Task: estimate the DFT-r2SCAN result for the (001) surface plane of BaPdGe3 (I4mm, no. 107) (outermost layer Ba, subsurface Ge and, on the other side, outermost layer Pd, subsurface 2 Ge).
Answer: mean surface energy 0.89 J/m² and mean tensile surface stress averaged over directions 0.3 N/m